DFT results

Formula  Space group  Method  Computed smallest direct gap from G0W0 with spin-orbit coupling [eV]  Computed difference between the direct and fundamental band gaps (G0W0+SOC) [eV]
Ag2SiS3  P21/c  G0W0 from r2SCAN (with r2SCAN's spin-orbit coupling added)  2.83  0.20
hexagonal LaAgF₄  P6̄  G0W0 from r2SCAN (with r2SCAN's spin-orbit coupling added)  6.15  0.05
alpha-zinc chloride  -  G0W0 from r2SCAN (with r2SCAN's spin-orbit coupling added)  6.86  0.00
orthorhombic Sb(TeO₃)Cl  Pnma  G0W0 from r2SCAN (with r2SCAN's spin-orbit coupling added)  5.21  0.08
RuSi4P4  P1  G0W0 from r2SCAN (with r2SCAN's spin-orbit coupling added)  2.38  0.44
wurtzite-derived Mg2SbN3  Cmc21  G0W0 from r2SCAN (with r2SCAN's spin-orbit coupling added)  3.09  0.00
orthorhombic TlWSbO₆  Ima2  G0W0 from r2SCAN (with r2SCAN's spin-orbit coupling added)  4.96  0.16
rhombohedral ordered CaTe₀.₂₅Se₀.₇₅  R3m  G0W0 from r2SCAN (with r2SCAN's spin-orbit coupling added)  3.77  0.00
LiZn2GaSe4  I-42m  G0W0 from r2SCAN (with r2SCAN's spin-orbit coupling added)  3.08  0.00
tetragonal tantalum oxyphosphate  -  G0W0 from r2SCAN (with r2SCAN's spin-orbit coupling added)  6.83  0.49
monoclinic ordered In₀.₂₅Al₀.₇₅N  Cm  G0W0 from r2SCAN (with r2SCAN's spin-orbit coupling added)  3.95  0.00
cubic Rb₂KAlF₆  Fm3̄m  G0W0 from r2SCAN (with r2SCAN's spin-orbit coupling added)  11.52  0.00